Crystal	Symmetry	Functional	Remark	Energy of mixing from CsPbF3 and CsSnF3 in the Pm-3m structure [meV/atom]
Cs2SnPbF6	P4/mmm	DFT-PBE	doubtful: it includes the strain energy of another functional's geometry	0.561